Simulation summary

an adatom of Co on free-standing monolayer 1T-HfS2 | rev-vdW-DF2 (remark: depends on the cell's size; not checked against measurements) | binding energy of the free neutral atom to the sheet (positive if bound) 3.99 eV
an adatom of Mn on free-standing monolayer 2H-WSe2 | hybrid DFT (HSE06) (remark: not checked against measurements) | binding energy of the free neutral atom to the sheet (positive if bound) 0.10 eV
extra Al atom on the S side of free-standing Janus monolayer WSSe in the 2H phase | hybrid DFT (HSE06) (remark: depends on the cell's size; not checked against measurements) | binding energy of the free neutral atom to the sheet (positive if bound) 1.08 eV
N atom adsorbed on the surface of a freestanding 1T-SnSe$_{2}$ monolayer | hybrid DFT (HSE06) (remark: the same atoms are lower as another defect; not checked against measurements) | binding energy of the free neutral atom to the sheet (positive if bound) 1.79 eV
adatom of Zr on free-standing monolayer ZrNCl (β) | r2SCAN+rVV10 (remark: depends on the cell's size; the same atoms are lower as another defect; not checked against measurements) | binding energy of the free neutral atom to the sheet (positive if bound) 3.06 eV